Calculated properties

Formula & Case & Method & Remark & Binding energy of occupied level 6 (counted from the highest, with levels of like energy grouped) [eV] & Binding energy of occupied level 7 (counted from the highest, with levels of like energy grouped) [eV] \\
\hline
gaseous GeMe2 & name: dimethylgermanium & G0W0@ωB97X-D3(BJ)//ωB97X-D3(BJ) & not checked against measurements; a structure keeps a stray imaginary mode & 21.8 & 22.6 \\